DFT results

* hcp gold: r²SCAN DOS near EF (about ±0.2 eV) 0.288 states/eV per atom, mean Fermi speed 13.66 10⁵ m/s
* CoCu2 in P-3m1: PBE+D2 DOS near EF (about ±0.2 eV) 0.765 states/eV per atom, mean Fermi speed 3.976 10⁵ m/s, near-EF spin polarization -57.51 %, highest spin moment of any atom 1.611 μB
* GaAlNAs in Pmm2: GGA-PBEsol DOS near EF (about ±0.2 eV) 0.163 states/eV per atom, mean Fermi speed 4.540 10⁵ m/s
* Y2VN2O2 in P-6m2, under 2.5 GPa: r²SCAN DOS near EF (about ±0.2 eV) 0.362 states/eV per atom, near-EF spin polarization 91.19 %, highest spin moment of any atom 0.940 μB